Calculated properties

[RPBE ΔSCF on r2SCAN+rVV10 geometries] adsorbate-free Ir (111) facet, surface Ir atom (bonded to 9 Ir, and to Cl and Ti of the adsorbate; 0.1 Å above the adsorbate-free surface's top heavy atom) beside the adsorbed product of the step TiCl3* → TiCl2* + Cl* (earlier: TiCl4 dissociates at its bond to Cl), coverage 0.98 per nm² (remark: its lab check passed, but had no case like this; the product may have lower forms): Ir 4f7/2 core-level binding energy relative to EF (calibrated against one experimental peak) = 60.48 eV, ΔEB(Ir 4f7/2) relative to the substrate line = -0.32 eV